DFT results

The (110) surface of Sc3Ir2Cu in P4/mmm (8.9 Å film) was studied in DFT (r2SCAN), where its density of electronic states g(E) within roughly 0.2 eV on either side of the Fermi level equals 0.628 states/eV per atom.